ZnMg₃Ba₄ (P4/mmm, tetragonal), (001) biaxial strain, ε = +1.2% | PBEsol | density of electronic states g(E) within roughly 0.2 eV on either side of the Fermi level: 0.822 states/eV per atom | strain-induced change in total energy: 0.997 meV/atom | ⟨σ∥⟩ (tension positive): 0.304 GPa